Computed values

bare Si(100), with buckled dimers (p(2×2)), one impact of a neutral 50 eV Ar atom, incident along the normal, aimed at a point 0.1 Å from the middle of the widest gap between the top atoms, on a line that passes 2.00 Å from Si 1.4 Å below the top and 0.10 Å from Si 2.7 Å below the top, slab at 0 K, depths below the host's highest atom, negative above it by r²SCAN molecular dynamics (remark: one trajectory, not a mean) -> kinetic energy of the projectile (at 0.8 fs) 50.03 eV, kinetic energy of the projectile (at 5 fs) 49.98 eV, kinetic energy of the projectile (at 9.2 fs) 49.68 eV, kinetic energy of the projectile (at 13.4 fs) 48.51 eV, kinetic energy of the projectile (at 17.7 fs) 44.85 eV, kinetic energy of the projectile (at 22.3 fs) 36.45 eV
bare Pt(111), one impact of a neutral 6.8 eV Xe atom, incident at 45° from the normal, on a line that passes 1.63 Å from Pt at the top and 1.95 Å from Pt at the top, slab at 0 K, depths below the host's highest atom, negative above it by r²SCAN molecular dynamics (remark: one trajectory, not a mean) -> kinetic energy of the projectile (at 132.3 fs) 3.49 eV, kinetic energy of the projectile (at 189.7 fs) 3.65 eV, kinetic energy of the projectile (at 244.4 fs) 3.93 eV, kinetic energy of the projectile (at 298.7 fs) 3.87 eV, kinetic energy of the projectile (at 353.4 fs) 3.81 eV
adsorbate-free W(100), one impact of a neutral 25 eV He atom, normal incidence, impact parameters 1.19 Å to top-layer W and 1.11 Å to W at depth 1.5 Å, slab at 0 K, depth measured from the topmost host atom, positive inward by r²SCAN molecular dynamics (remark: one trajectory, not a mean) -> kinetic energy of the projectile (at 12.4 fs) 13.28 eV, kinetic energy of the projectile (at 13.8 fs) 4.50 eV, kinetic energy of the projectile (at 20.1 fs) 16.90 eV, kinetic energy of the projectile (at 26.4 fs) 21.80 eV, kinetic energy of the projectile (at 30.4 fs) 22.78 eV, kinetic energy of the projectile (at 36.2 fs) 23.18 eV
bare m-HfO2(-111) surface, one impact of a neutral 5 eV Cl atom, incident along the normal, aimed at a point 0.1 Å from the highest Hf atom, on a line that passes 1.69 Å from O at the top and 0.10 Å from Hf 0.9 Å below the top, slab at 0 K, depths below the host's highest atom, negative above it by r²SCAN molecular dynamics (remark: one trajectory, not a mean) -> kinetic energy of the projectile (at 72.9 fs) 2.72 eV, kinetic energy of the projectile (at 90.2 fs) 2.10 eV, kinetic energy of the projectile (at 109.6 fs) 1.76 eV